an isolated pair of neutral Mg and Cr atoms, lowest electronic state found, head-on collision, by centre-of-mass energy by scalar-relativistic ωB97M-V (remark: not checked against measurements) → apsis of the collision at 1 eV 2.118 Å, apsis of the collision at 3 eV 1.849 Å, apsis of the collision at 10 eV 1.491 Å, apsis of the collision at 30 eV 1.182 Å, apsis of the collision at 100 eV 0.897 Å, apsis of the collision at 300 eV 0.634 Å